r2SCAN meta-GGA predicts that high-temperature La$_{2}$WO$_{6}$ has a net magnetic moment of 0.0 μB/atom.